crystal & symmetry & functional & modulus of rigidity [GPa] & Young's modulus [GPa] & transverse contraction ratio & theoretical density [g/cm³] & incompressibility K [GPa] & universal anisotropy factor A$_{U}$ \\
\hline
PdSmSb & P6$_{3}$/mmc & r2SCAN & 34.8 & 92.8 & 0.33 & 8.84 & 86.6 & 0.35 \\
AgMnIrO6 & P-31c & r2SCAN & 34.5 & 93.4 & 0.35 & 7.34 & 92.3 & 4.7 \\